Simulation summary

SiGe (F-43m) with 6.25% of the Ge atoms replaced by In (1.5×10²¹ cm⁻³) (ordered alloy, periodic array of neutral dopants, at the undoped r2SCAN lattice, no spin-orbit coupling) was studied in TASK on r2SCAN geometries (remark: not checked against measurements), where its height of the L valley above the bottom of the conduction band in the pure host equals 0.541 eV.